Task: estimate the DFT (PBE) result for Zr2VMo3 (P63/mmc).
Answer: volume 17.9 Å³ per atom

Task: estimate the DFT-LDA result for SrPb (Cmcm).
Answer: density of states within about 0.2 eV of the Fermi level 0.447 states/eV per atom